First-principles data

DFT-PBEsol predicts that a lone Mg adatom at a square-microfaceted A step on Rh(111) has a distance to the closest Rh atom at the foot of the step of 2.66 Å, a Bader net atomic charge at the bottom of the step of 1.38 e and a magnitude of the Hirshfeld spin moment at the step's foot of 0.00 μ_B.